First-principles data

According to RPBE-D3//r2SCAN+rVV10, F₂* on hexagonal La₂O₃(0001) hydroxylated to 10.0 OH per nm² (coverage 0.83 per nm², reacted: split into 2 × F (on La), 1 F-F bond opened) (remark: not checked against measurements; one of several forms of this termination; the surface is metastable, as it has a lower form) has a reactive adsorption energy from the gas (negative if exothermic) of -5.16 eV.

According to rev-vdW-DF2//r2SCAN+rVV10, TiCl₄ on bare Ge(111)-(2×2) featuring adatoms and rest atoms (coverage 0.60 per nm², reacted: split into TiCl3 (on Ge) and Cl (on Ge), 1 Ti-Cl bond opened) (remark: the same calculation in r2SCAN+rVV10 missed its lab check; other products may be lower) has a reactive adsorption energy from the gas (negative if exothermic) of -0.70 eV.

At the r2SCAN+rVV10 level, SiH₂Cl₂ on unpassivated, bare Cu(100) (coverage 0.99 per nm², reacted: split into SiH2Cl (on Cu) and Cl (on Cu), 1 Si-Cl bond opened) (remark: this method missed its lab check; other products may be lower) shows a reactive adsorption energy from the gas (negative if exothermic) of -1.81 eV.

According to rev-vdW-DF2//r2SCAN+rVV10, Ti(OMe)4 adsorbed on Si(100)-(2×1), with one Cl on each dimer atom (coverage 0.85 per nm², reacted: TiC4H12O4Cl (with Cl from the surface, on Si)) (remark: not checked against measurements; counts from the monomer, though the vapour can be largely dimers; other products may be lower) has a reactive adsorption energy from the gas (negative if exothermic) of -0.63 eV.

According to HSE06-D3//r2SCAN+rVV10, SiH₂I₂/α-Al₂O₃(0001) (clean surface) (coverage 0.73 per nm², reacted: split into SiH (on O), H (on Al) and 2 × I (on Al), 1 Si-H and 2 I-Si bonds opened) (remark: not checked against measurements; other products may be lower) has a reactive adsorption energy from the gas (negative if exothermic) of -5.58 eV.

At the r2SCAN+rVV10 level, CO₂ on unpassivated, bare Mo(110) (coverage 0.89 per nm², reacted: split into O (on Mo) and CO (on Mo), 1 C-O bond opened) (remark: this method missed its lab check; other products may be lower) shows a reactive adsorption energy from the gas (negative if exothermic) of -3.40 eV.

At the RPBE level, OH on unpassivated, bare Ta(110) (coverage 0.81 per nm², reacted: split into O (on Ta) and H (on Ta), 1 O-H bond opened) (remark: the same calculation in r2SCAN+rVV10 missed its lab check; other products may be lower) shows a reactive adsorption energy from the gas (negative if exothermic) of -6.07 eV.

According to r2SCAN+rVV10, H2Se adsorbed on hydroxylated monoclinic HfO2(-111), with 2.3 terminal OH and 2.3 bridging OH per nm² (coverage 0.76 per nm², reacted: split into SeH (on Hf) and H (on O), 1 Se-H bond opened) (remark: not checked against measurements; other products may be lower) has a reactive adsorption energy from the gas (negative if exothermic) of -1.17 eV.

According to RPBE, H₂Se on unpassivated, bare W(110) (coverage 0.88 per nm², reacted: split into Se (on W) and 2 × H (on W), 2 Se-H bonds opened) (remark: the same calculation in r2SCAN+rVV10 missed its lab check; other products may be lower) has a reactive adsorption energy from the gas (negative if exothermic) of -4.30 eV.

At the RPBE-D3//r2SCAN+rVV10 level, acetone adsorbed on α-cristobalite SiO2(101) with 2.4 OSiMe3 and 2.4 OH per nm² (coverage 0.61 per nm², reacted: C4H9O (with CH3 from the surface, on Si)) (remark: not checked against measurements; one of several forms of this termination; other products may be lower) shows a reactive adsorption energy from the gas (negative if exothermic) of -1.39 eV.

According to rev-vdW-DF2, CF4 adsorbed on bare cubic TaN(100), distorted (coverage 0.65 per nm², reacted: split into CF2 (on Ta) and 2 × F (on Ta), 2 C-F bonds opened) (remark: the same calculation in r2SCAN+rVV10 missed its lab check; the thin slab distorts; the surface is metastable, as it has a lower form; other products may be lower) has a reactive adsorption energy from the gas (negative if exothermic) of -4.13 eV.

According to vdW-DF2, NO on unpassivated, bare Ti(0001) (coverage 0.84 per nm², reacted: split into N (on Ti) and O (on Ti), 1 N-O bond opened) (remark: the same calculation in r2SCAN+rVV10 missed its lab check; other products may be lower) has a reactive adsorption energy from the gas (negative if exothermic) of -9.80 eV.

At the r2SCAN+rVV10 level, HF adsorbed on bare Ti-terminated TiN(111) (coverage 1.08 per nm², reacted: split into F (on Ti) and H (on Ti), 1 F-H bond opened) (remark: this method missed its lab check; the slab's magnetism is unchecked; the slab's magnetism is probably much exaggerated; other products may be lower) shows a reactive adsorption energy from the gas (negative if exothermic) of -4.15 eV.

According to rev-vdW-DF2, Si₂H₆ adsorbed on the clean C54 TiSi₂(001) surface (coverage 0.64 per nm², reacted: split into 2 × SiH3 (on Si and Ti), 1 Si-Si bond opened) (remark: not checked against measurements; the thin slab distorts; the surface is metastable, as it has a lower form; other products may be lower) has a reactive adsorption energy from the gas (negative if exothermic) of -2.09 eV.

At the RPBE-D3//r2SCAN+rVV10 level, XeF₂ adsorbed at the hydroxylated (111) facet of bixbyite-structured Y₂O₃ bearing 3.1 bridging OH groups per nm² (coverage 0.52 per nm², reacted: split into Xe (on Y) and 2 × F (on Y), 2 Xe-F bonds opened) (remark: not checked against measurements; other products may be lower) shows a reactive adsorption energy from the gas (negative if exothermic) of -3.18 eV.

At the RPBE-D3//r2SCAN+rVV10 level, AlEt3 adsorbed on bare anatase TiO2(101) (coverage 0.86 per nm², reacted: split into AlC4H10 (on O and Ti) and C2H5 (on O), 1 Al-C bond opened) (remark: not checked against measurements; electrons probably enter the slab's conduction band, so it's sensitive to the cell and method; counts from the monomer, though the vapour can be largely dimers; other products may be lower) shows a reactive adsorption energy from the gas (negative if exothermic) of -2.15 eV.

According to rev-vdW-DF2//r2SCAN+rVV10, clean monoclinic ZrO₂(001) substrate after SiH₄ adsorption (coverage 0.93 per nm², reacted: split into SiH3 (on O and Zr) and H (on Zr), 1 Si-H bond opened) (remark: not checked against measurements; the surface is metastable, as it has a lower form; other products may be lower) has a reactive adsorption energy from the gas (negative if exothermic) of -1.51 eV.

At the r2SCAN+rVV10 level, 3-hexyne adsorbed on Ru(0001), with a full layer of H in fcc hollows (coverage 0.99 per nm², reacted: C6H11 (with H from the surface, on H and Ru)) (remark: not checked against measurements; other products may be lower) shows a reactive adsorption energy from the gas (negative if exothermic) of -1.51 eV.

At the r2SCAN+rVV10 level, H₂O on the bare 4H-SiC(112̄0) surface (coverage 0.93 per nm², reacted: split into OH (on Si) and H (on C), 1 O-H bond opened) (remark: this method missed its lab check; other products may be lower) shows a reactive adsorption energy from the gas (negative if exothermic) of -3.48 eV.

At the rev-vdW-DF2//r2SCAN+rVV10 level, AlMe3 adsorbed on bare β-Si3N4(0001) (coverage 0.67 per nm², reacted: split into Al (on N) and 3 × CH3 (on Si), 3 Al-C bonds opened) (remark: not checked against measurements; counts from the monomer, though the vapour can be largely dimers; the surface is metastable, as it has a lower form; other products may be lower) shows a reactive adsorption energy from the gas (negative if exothermic) of -7.57 eV.

At the rev-vdW-DF2 level, CF2 adsorbed on Ir(111), with a quarter layer of O in fcc hollows (2×2) (coverage 0.98 per nm², reacted: split into CF (on Ir and O) and F (on Ir), 1 C-F bond opened) (remark: not checked against measurements; other products may be lower) shows a reactive adsorption energy from the gas (negative if exothermic) of -3.32 eV.

According to rev-vdW-DF2, GeH4 adsorbed on bare NiAl(110) (coverage 1.08 per nm², reacted: split into GeH3 (on Ni) and H (on Ni), 1 Ge-H bond opened) (remark: the same calculation in r2SCAN+rVV10 missed its lab check; other products may be lower) has a reactive adsorption energy from the gas (negative if exothermic) of -1.11 eV.

According to rev-vdW-DF2//r2SCAN+rVV10, MeCHO adsorbed on bare α-MoO3(010) (coverage 0.77 per nm², reacted: 1 of its C on 1 O, rearranged, and in the adsorbate 1 C-H bond opened and 1 O-H bond formed) (remark: other products may be lower) has a reactive adsorption energy from the gas (negative if exothermic) of -0.97 eV.

According to ωB97M-V//r2SCAN+rVV10, SiH₂Cl₂ on clean amorphous InGaZnO₄ (coverage 0.86 per nm², reacted: split into SiH2Cl (on O and Zn) and Cl (on Ga), 1 Si-Cl bond opened) (remark: not checked against measurements; one small patch, and a learned potential made the glass; other products may be lower) has a reactive adsorption energy from the gas (negative if exothermic) of -2.99 eV.

At the r2SCAN+rVV10 level, HCl on hydroxylated rutile SnO₂(110) (4.7 terminal OH, 4.7 bridging OH per nm²) (coverage 0.78 per nm², reacted: split into Cl (unbound) and H (on O), 1 Cl-H bond opened) (remark: not checked against measurements; depends on the slab's thickness; other products may be lower) shows a reactive adsorption energy from the gas (negative if exothermic) of -0.81 eV.